(11-20) InZr2N surface [No. 166], 8.1 Å film by DFT (r2SCAN) => surface energy γ 1.7 J m-2
(110) Ag2Pt3 surface [No. 139], 7.8 Å film by hybrid DFT (HSE06) (remark: doubtful: it includes the strain energy of another functional's geometry) => surface energy γ 1.4 J m-2
(010) zinc metatitanate surface [No. 36], 13.7 Å film by SevenNet-l3i5 (machine-learned potential) => surface energy γ 0.3 J m-2
(101) Ga6Y surface [No. 125], 9.2 Å film by hybrid DFT (HSE06) (remark: doubtful: it includes the strain energy of another functional's geometry) => surface energy γ 1.0 J m-2
(001) InTi2 surface [No. 63], 12.0 Å film by hybrid DFT (HSE06) (remark: doubtful: it includes the strain energy of another functional's geometry) => surface energy γ 1.9 J m-2
(010) NiCoGe2 surface [No. 31], 10.6 Å film by DFT (r2SCAN) => surface energy γ 2.4 J m-2
(11-20) Zr3O surface [No. 182], 8.4 Å film by DFT-PBEsol => surface energy γ 2.3 J m-2
(11-20) AlHf4C2Se surface [No. 187], 8.3 Å film by DFT-PBEsol => surface energy γ 2.4 J m-2
(100) SnRh2Ti surface [No. 139], 6.1 Å film by hybrid DFT (HSE06) (remark: doubtful: it includes the strain energy of another functional's geometry) => surface energy γ 2.2 J m-2
(100) AgRbO2 surface [No. 63], 4.6 Å film by HISS (remark: doubtful: it includes the strain energy of another functional's geometry) => surface energy γ 0.1 J m-2
Y4BiTe3 [I4/mmm], (100) surface, 6.1 Å film by DFT-PBEsol => surface energy γ 0.4 J m-2
(110) AlCu2Ag surface [No. 99], 4.3 Å film by GAM (remark: doubtful: it includes the strain energy of another functional's geometry) => surface energy γ 1.2 J m-2
(100) silver antimony sulfide surface [No. 99], 5.5 Å film by MACE-MPA-0 (machine-learned potential) => surface energy γ 0.1 J m-2
LaRhGa [P-62m], (10-10) surface, 12.3 Å film by PET-MAD-S 1.6 (machine-learned potential) => surface energy γ 1.1 J m-2
(101) In2Ir3V surface [No. 123], 11.2 Å film by rMS-RPBEl (remark: doubtful: it includes the strain energy of another functional's geometry) => surface energy γ 1.9 J m-2
(10-10) Zn3SeTe2 surface [No. 186], 7.2 Å film by DFT-PBEsol => surface energy γ 0.3 J m-2